First-principles data

Task: estimate the RPBE on r2SCAN geometries result for Sc migration by the vacancy mechanism in Nb2N (P-31m) (on Nb's site, paired with a vacancy of Nb, rich limits set by the pure elements or spontaneous vacancies, ignoring other compounds) (remark: the same calculation in r2SCAN missed its lab check; diffusion in real samples may be far faster).
Answer: Ea for diffusion, equilibrium cv, Nb-rich 5.70 eV and Ea for diffusion, equilibrium cv, N-rich 4.48 eV

Q: What does r²SCAN give for Ir_i in amorphous Si₂N₂O (charge: 0, configurational average over supercells) (remark: not checked against measurements; a learned potential made the glass; the guest binds to a flaw of the glass in some cells)?
A: The overall barrier to travel 10 Å from the most stable position is 3.61 eV.

Q: What does r²SCAN give for He trapped at a vacancy of Co in CoSi (P213) (He next to 7 Si and 6 Co)?
A: The He vibrational energy ħω (lowest of three modes, frozen host lattice) is 81 meV, the intermediate ħω of the three localized He modes in a rigid host lattice is 81 meV and the highest of the three localised-mode energies of helium (frozen host) is 88 meV.

Q: What does harmonic transition-state theory on RPBE//rev-vdW-DF2 give for bond cleavage in NH₃* to yield NH₂* and H* on Mo(110) with an acetylacetonate adlayer of 1.7 ligands nm⁻² (1.75 nm² cell, acac: acetylacetonate) (remark: the search may have missed a lower arrangement of the layer)?
A: The log10(k1/s⁻¹), forward step, T = 200 °C is 4.5, the log10(k1/s⁻¹), forward step, T = 300 °C is 5.9, the log10(k1/s⁻¹), forward step, T = 400 °C is 6.9 and the log10(k_rev/s⁻¹) at 300 °C, per site at unit coverages is -2.8.

Q: What does r²SCAN give for P63mc GaN containing 2.7×10²¹ cm⁻³ of Y_Ga substitutional defects (6.25% of Ga sites) (neutral dopants arranged periodically, fixed undoped r2SCAN cell, without spin-orbit interaction) (remark: the same calculation in HSE06 missed its lab check)?
A: The calculated change in the gap between the host-like VBM and CBM on doping is 0.151 eV.

Task: estimate the RPBE//r2SCAN+rVV10 result for the reaction NH2(g) + H* → NH3(g) (abstraction by a radical) at a surface C atom on H-covered 4H-SiC(000-1) (0.98 nm² cell) (remark: r2SCAN+rVV10 missed its lab check on barriers).
Answer: activation energy Ea measured from the adsorbed state 0.07 eV, transition state energy ETS referenced to the non-interacting reactants 0.10 eV, E(TS) − E(adsorbed products) 0.62 eV and overall energy barrier including desorption (largest rise from any state to a subsequent one) 0.10 eV

Q: What does HSE06//r2SCAN+rVV10 give for OH-terminated a-Ta₂O₅ with 4.7 HCl/nm² adsorbed (rearranged structure) (1.27 nm² surface cell) (remark: a rebuilt layer, which a real surface needn't reach; one patch of a glass that a learned potential made; the starting surface has a lower form)?
A: The E_VBM − E_vac for the upper half of the slab is -8.22 eV and the CBM of the slab's upper half vs. vacuum is -4.37 eV.

Task: estimate the HSE06 ΔSCF on r2SCAN geometries result for an In atom (neighbours O at 2.11, 2.12, 2.17, 2.24 and 2.39 Å; H at 1.81 Å; nearest metal In at 3.29 Å; 1.81 Å from the defect) at interstitial H (charge -1; as H on metal; nearest metals In at 1.8 Å, In at 2.1 Å, In at 2.8 Å, In at 3.1 Å and In at 3.2 Å) in a-InZnO (In:Zn = 5:1) (remark: not checked against measurements; a learned potential made the glass; usually not the lowest form at this charge; without the cell's charged background, about 0.2 eV higher per unit of positive charge).
Answer: In 3d XPS binding energy shift vs. the mean over In atoms in the defect-free film -0.39 eV

Q: What does r²SCAN give for a Zn atom (bonded to 3 O; to 4 O without the defect; 1.90 Å from the defect) at an O vacancy with one H 3.8 Å away (charge -1; as H on metal; the missing O was bonded to 1 Ga and 2 Zn; the metals nearest to the vacant site are In at 1.6 Å, In at 1.8 Å, Zn at 1.9 Å, Zn at 3.5 Å and In at 3.6 Å) in amorphous In-Ga-Zn-O (In:Ga:Zn = 5:1:3) (remark: such values missed their lab check; a learned potential made the glass; it may ionize in a larger cell; metals trap two of the electrons, and in HSE06 such forms are almost never as stable as charge +1)?
A: The ⁶⁷Zn NQCC (C_Q) is 43.0 MHz and the asymmetry parameter η of the electric field gradient tensor is 0.57.

Task: estimate the r²SCAN result for a Ga atom (bonded to 4 O; to 5 O without the defect; 2.17 Å from the defect) at an O vacancy (charge +2; the missing O was bonded to 1 In and 2 Ga; nearest metals Ga at 2.2 Å, In at 2.2 Å, Ga at 2.8 Å, Zn at 3.0 Å and In at 3.1 Å) in amorphous In-Ga-Zn oxide (In:Ga:Zn = 2:3:1) (remark: not checked against measurements; a learned potential made the glass; without the cell's charged background, about 0.2 eV higher per unit of positive charge; with the core hole its sign may differ).
Answer: Ga 1s binding energy shift without final-state effects, relative to the Ga average in the defect-free film 0.51 eV and initial-state Ga 1s core-level shift (CLS) from the same atom's binding energy in the pristine structure 0.11 eV

Task: estimate the optB88-vdW on rev-vdW-DF2 geometries result for an ordered monolayer of the thiol C11H22S (R-SH → RS* + H*, R = undec-10-enyl, H* on a surface anion) on bare wurtzite ZnO(10-10) (4.47 molecules per nm², 3 per cell) (remark: not checked against measurements).
Answer: grafting energy per molecule from the vapour onto the ungrafted surface (favourable when negative) -2.96 eV

Q: What does r2SCAN with HSE06 band edges give for a substitutional Bi impurity at the Ce site in ceria (CeO2) (remark: spin-orbit coupling matters here, and is left out; r2SCAN misplaces the host's 4f levels; the host's gap may be too narrow; this method missed its lab check)?
A: The E(−1/+1) - E_VBM is 1.35 eV and the E_CBM - E(−1/+1) is 2.28 eV.

Task: estimate the HSE06 on r2SCAN geometries result for an O atom (bonded to 1 In, 1 Ga and 1 Zn; to 1 In, 1 Ga and 2 Zn without the defect; 2.10 Å from the defect) at an O vacancy with one H 3.8 Å away (charge -1; as H on metal; the missing O was bonded to 1 In, 1 Ga and 2 Zn; the metals nearest to the vacant site are Zn at 1.6 Å, In at 1.6 Å, Zn at 2.1 Å, Zn at 2.4 Å and Ga at 2.9 Å) in amorphous In-Ga-Zn oxide (In:Ga:Zn = 1:1:4) (remark: such values missed their lab check; a learned potential made the glass; it may ionize in a larger cell; metals trap two of the electrons, and in HSE06 such forms are almost never as stable as charge +1).
Answer: NQCC C_Q for ¹⁷O 3.63 MHz

Task: estimate the RPBE ΔSCF on r2SCAN+rVV10 geometries result for a C atom (in C2H5; bonded to 2 H and C, and to 3 Ni of the surface) of the adsorbed product of the step ZnEt2 → ZnEt* + Et* on pristine nickel (111) substrate (coverage 1.20 × 10¹⁴ cm⁻²) (remark: its lab check passed, but had no case like this; the product may have lower forms).
Answer: binding energy of the C 1s photoemission line (zero at the Fermi level, calibrated using one measured line) 284.09 eV

Task: estimate the r2SCAN ΔSCF on HSE06 geometries result for an O atom (bonded to 2 Hf at 1.89 to 2.06 Å with an angle of 132°; 3.4 Å from the defect's centre; 3.2 Å into the amorphous HfO2 from the SiO2/HfO2 interface nearest the channel's lower face) at interstitial H (charge -1; 3.7 Å into the amorphous HfO2 from the SiO2/HfO2 interface nearest the channel's lower face) in a stack of HfO₂ on SiO₂/Si(110) (remark: atoms' shifts narrowly missed their lab check; one small model of the interface; includes a wider rearrangement of the stack; includes this model's interface dipole).
Answer: O 1s core-level shift (CLS) referenced to the mean binding energy within the a-SiO₂ on the channel's upper side in the absence of the defect -2.82 eV

Task: estimate the ωB97X-D3(BJ) result for the vapor-phase reaction of the acetylacetonate complex Rh(acac) with SiHCl₃ yielding RhH(SiCl₃)(acac) (acac: acetylacetonate).
Answer: d(Si–H) of the reacting bond in the second reactant 1.47 Å, Mayer bond index for the Si-H bond that reacts in the second reactant 0.94 and Hirshfeld (stockholder) charge of silicon in the second reactant 0.35 e

Task: estimate the PBE0-D3(BJ)//ωB97X-D3(BJ) result for the gas-phase dissociative electron attachment e⁻ + S(OH)(OtBu) → S(OtBu)⁻ + OH (remark: not checked against measurements).
Answer: 0 K thermochemical limit for the reaction 1.52 eV

Q: What does B2GP-PLYP-D3(BJ)//ωB97X-D3(BJ) give for the gas-phase ion-pair formation e⁻ + LaCp2(SiH3) → LaCp(SiH3)⁺ (rearranged) + Cp⁻ + e⁻ (remark: not checked against measurements)?
A: The 0 K thermochemical limit for the reaction is 7.66 eV.

Q: What does PBEsol on HSE06 geometries give for Be on C's site next to interstitial C in C (Fd-3m) (charge -1, spin 1/2, about C1 symmetry, nucleus: C with 3 C at 1.51 to 1.53 Å and 1 Be at 1.65 Å, 2.25 Å from the atom with the most spin) (remark: this charge is never the stable one)?
A: The ¹³C Fermi contact term a is 48.3 MHz, the b(¹³C) (where A∥ = a + 2b) is 6.53 MHz and the spin density integrated over the atom's Voronoi cell is 0.060 electrons.

Task: estimate the GGA-PBEsol result for the band of the antisymmetric Si-C stretch of CH3 bonded to Si (mixed with the rock of CH3 bonded to Si; one mode per cell) at the reacting site after the step O-H* + SiMe3(NMe2) → O-SiMe3* + HNMe2 on (0001) surface of β-Si₃N₄ bearing 6.0 OH and 6.0 NH per square nanometer (cell area 1.5 nm²) (remark: the product may have lower forms).
Answer: mean internuclear distance r of the bonds taking part in the stretch 1.864 Å

Q: What does RPBE ΔSCF on r2SCAN+rVV10 geometries give for a surface Pt atom (bonded to 9 Pt, and to O of the adsorbate; level with the adsorbate-free surface's top heavy atom) beside intact adsorbed MeOH on pristine platinum (111) substrate (coverage 0.94 × 10¹⁴ cm⁻²)?
A: The binding energy of the Pt 4f7/2 photoemission line (zero at the Fermi level, calibrated using one measured line) is 70.94 eV and the Pt 4f7/2 binding energy shift relative to the substrate peak is -0.12 eV.

Q: What does r2SCAN-D4//ωB97X-D3(BJ) give for the gas-phase protolysis ZrCl4 + CH3C(O)OH → Zr(CH3C(O)O)Cl3 + HCl (remark: the same calculation in ωB97M-V missed its lab check on activation energies)?
A: The H(TS) − H(separated reactants) at 298 K on the singlet (S = 0) surface is -7.9 kJ/mol.

Task: estimate the r²SCAN result for a Zn atom (bonded to 4 O; 2.87 Å from the defect) at interstitial H (charge -1; as H on metal; nearest metals Zn at 1.6 Å, Zn at 1.7 Å, Zn at 2.9 Å, Zn at 3.2 Å and Zn at 3.2 Å) in a-InZnO (In:Zn = 1:5) (remark: such values missed their lab check; a learned potential made the glass; usually not the lowest form at this charge; includes a lasting rearrangement of the glass).
Answer: ⁶⁷Zn NQCC (C_Q) 8.4 MHz and asymmetry parameter η of the electric field gradient tensor 0.57

Task: estimate the r²SCAN result for a P–vacancy defect pair (P_N–v_N) in hexagonal gallium(III) nitride (charge -1, Cs symmetry, local vibrational mode: the highest of 3, mainly a stretch of Ga-P, in a phonon gap).
Answer: fractional contribution of the defect's phosphorus atom to the kinetic energy of the mode 0.73, kinetic energy fraction of the mode localized on a Ga neighbor at 2.22 Å from the defect P 0.18, kinetic energy fraction of the mode localized on a Ga neighbor at 2.29 Å from the defect P 0.02 and vibration angle of the defect's P atom with respect to the c-axis 59 deg

Q: What does rev-vdW-DF2 give for a vacancy of Mo beside O on Se's site in free-standing monolayer 2H-MoSe2 (remark: not checked against measurements)?
A: The formation energy when neutral (from O2 gas, bcc Mo and solid Se) is 3.81 eV.

Q: What does HSE06 on r2SCAN+rVV10 geometries give for Te-doped 2H-MoSe₂ (P63/mmc) with 2.08% of Se sites substituted (6.7×10²⁰ cm⁻³) (non-SOC calculation, bulk layered phase, ordered array of charge-neutral dopants, undoped lattice constants from r2SCAN+rVV10) (remark: not checked against measurements)?
A: The K→H conduction valley energy at fraction 0.25 relative to the conduction band edge (undoped host) is 0.170 eV, the change on doping of the conduction-band valley energy at 0.25 from K to H relative to EC is 0.032 eV, the depth of the valence valley at K below the valence band edge in the undoped host is 0.272 eV and the change on doping in the depth of the valence valley at K below the valence band edge is -0.007 eV.

Task: estimate the r2SCAN+rVV10 result for the band of the symmetric C-H stretch of CH3 bonded to C (3 modes per cell) at the reacting site after the step O-HfCl3* + tBuOH → O-HfCl2(OtBu)* + HCl (earlier: HfCl4 binds at O-H and loses Cl as HCl) on OH-terminated α-cristobalite SiO₂(101) with 4.9 single Si-OH groups per nm² (cell area 1.6 nm²) (remark: such values missed their lab check in r2SCAN+rVV10; the product may have lower forms).
Answer: minimum harmonic wavenumber among the band's modes 2996 cm⁻¹ and harmonic wavenumber of the highest mode in the band 3024 cm⁻¹

Q: What does r2SCAN with half a core hole give for an O atom (neighbours Ga at 1.79 Å (which has 4 O), Zn at 1.87 Å (4 O), Zn at 1.93 Å (4 O)) in amorphous Ga-Zn oxide (Ga:Zn = 1:2) (defect-free, quenched sample 2, 1 eV broadening, energy scale calibrated to ZnO's measured peak) (remark: not checked against measurements; a learned potential made the glass)?
A: The O K-edge XAS peak cross-section (1st of 2 peaks) is 1.11 Mb and the oxygen K-edge photoabsorption cross section at peak 2 of 2 is 0.47 Mb.

Task: estimate the HSE result for a substitutional Pd impurity at the Zr site (Pd_Zr) in baddeleyite (zirconium oxide) (charge +1, spin 1/2, about C1 symmetry, nucleus: Zr with 7 O at 2.04 to 2.30 Å, 4.78 Å from the atom with the most spin) (remark: a lower, rearranged state exists).
Answer: spin density integrated over the atom's Voronoi cell 0.001 electrons

Task: estimate the HSE06 on r2SCAN geometries result for an In atom (bonded to 5 O and 1 H; to 6 O without the defect; 1.98 Å from the defect) at an O vacancy holding one H (charge -1; as H on metal; the missing O was bonded to 2 In, 1 Ga and 1 Zn; nearest metals Zn at 1.9 Å, In at 2.3 Å, In at 2.3 Å, Ga at 2.5 Å and In at 3.4 Å) in amorphous In-Ga-Zn-O (In:Ga:Zn = 1:2:1) (remark: such values missed their lab check, which had only other elements; a learned potential made the glass; it may ionize in a larger cell; metals trap two of the electrons, and in HSE06 such forms are almost never as stable as charge +1).
Answer: nuclear quadrupole interaction constant C_Q(¹¹⁵In) 225 MHz

Task: estimate the HSE result for a Hf–vacancy defect pair (Hf_La–v_La) in A-lanthanum(III) oxide (global-minimum configuration found for each charge state) (remark: the supercell may bias an open shell's anisotropy; not checked against measurements).
Answer: thermodynamic transition level ε(-2/-3) relative to the valence band maximum at a hydrostatic volumetric strain of -1.5% 5.064 eV, thermodynamic transition level ε(-2/-3) relative to the valence band maximum at a hydrostatic volumetric strain of +1.5% 5.070 eV, ε(-2/-3) − E_VBM at -2% biaxial (001) strain 5.263 eV, ε(-2/-3) − E_VBM at +2% biaxial (001) strain 4.790 eV, defect level E(-2/-3) − Ev in the most stable orientation, uniaxially stressed along [100] to -1% strain 5.068 eV and defect level E(-2/-3) − Ev in the most stable orientation, uniaxially stressed along [100] to +1% strain 5.034 eV

Task: estimate the r²SCAN result for a near-interface O vacancy in HfO₂/SiO₂/strained Si₀.₅Ge₀.₅(001) (in-plane lattice constant of Si) (0.3 Å into the Si0.5Ge0.5 from interface 1, the upper (001) face of Si0.5Ge0.5 against SiO2, total charge +1, reaction: Si-H-Si → Si-Si + H on a nearby anion) (remark: one path at one site in one model; the products have a lower arrangement; not checked against measurements).
Answer: energy of the transition state relative to the final state 1.32 eV and energy difference between final and initial states, E_f − Ei 0.89 eV